Calculated properties

With r2SCAN, we obtain for interstitial Na in Ge3Si13 (P1) (remark: may include the filling of a band) a single-atom sodium binding energy in the host of -1.73 eV and an intercalation voltage for one added Na atom of -1.73 V.

With r2SCAN, we obtain for interstitial Na in AlTa2O6 (P42/mnm) (remark: with one Al atom pushed out of its site, with the framework broken) a single-atom sodium binding energy in the host of -1.75 eV.

Calculations on interstitial Na in zinc-blende GeSi (F-43m) with r2SCAN (remark: may include the filling of a band) yield a single-atom sodium binding energy in the host of -1.68 eV and an intercalation voltage for one added Na atom of -1.68 V.

Calculations on interstitial Na in Ba2SrB18 (P4/mmm) with r2SCAN yield a single-atom sodium binding energy in the host of -2.49 eV, an intercalation voltage for one added Na atom of -2.49 V, a ΔV_rel(Na_i) of 9.1 Å^3 and a change in the cell's net magnetic moment due to a single sodium interstitial of 0.00 Bohr magnetons.

With r2SCAN, we obtain for interstitial Na in G-La2Si2O7 (P21/c) a single-atom sodium binding energy in the host of -1.02 eV, an intercalation voltage for one added Na atom of -1.02 V, a ΔV_rel(Na_i) of 5.9 Å^3 and a change in the cell's net magnetic moment due to a single sodium interstitial of 1 Bohr magnetons.

Calculations on interstitial Na in HgCdTe2 (R3m) with r²SCAN+rVV10 yield a single-atom sodium binding energy in the host of 0.62 eV, an intercalation voltage for one added Na atom of 0.62 V, a ΔV_rel(Na_i) of 22.1 Å^3 and a change in the cell's net magnetic moment due to a single sodium interstitial of 0.00 Bohr magnetons.

Calculations on sodium in an interstitial position in rhombohedral ordered Mg0.5Cd0.5O (R-3m, rhombohedral) with r2SCAN (remark: with one Mg atom pushed out of its site, may include the filling of a band) yield a single-atom sodium binding energy in the host of -4.01 eV and an intercalation voltage for one added Na atom of -4.01 V.

With r2SCAN, we obtain for sodium in an interstitial position in monoclinic Dy2O3 (remark: may include the filling of a band) a single-atom sodium binding energy in the host of -3.05 eV and an intercalation voltage for one added Na atom of -3.05 V.

With r2SCAN, we obtain for sodium in an interstitial position in tetragonal Sr6Cu3N5 (P42mc, tetragonal) (remark: may include the filling of a band) a single-atom sodium binding energy in the host of -2.26 eV and an intercalation voltage for one added Na atom of -2.26 V.

With r2SCAN, we obtain for interstitial Na in YCo(CN)6 (P63/mmc) a single-atom sodium binding energy in the host of 0.30 eV, an intercalation voltage for one added Na atom of 0.30 V, a ΔV_rel(Na_i) of 11.2 Å^3 and a change in the cell's net magnetic moment due to a single sodium interstitial of 1 Bohr magnetons.

With r²SCAN+rVV10, we obtain for sodium in an interstitial position in monoclinic Zn2Sn2Sb3P (C2, monoclinic) (remark: may include the filling of a band) a single-atom sodium binding energy in the host of -0.31 eV and an intercalation voltage for one added Na atom of -0.31 V.

Calculations on sodium in an interstitial position in monoclinic Ga2S3 (Cc, monoclinic) with r2SCAN (remark: may include the filling of a band) yield a single-atom sodium binding energy in the host of -0.09 eV and an intercalation voltage for one added Na atom of -0.09 V.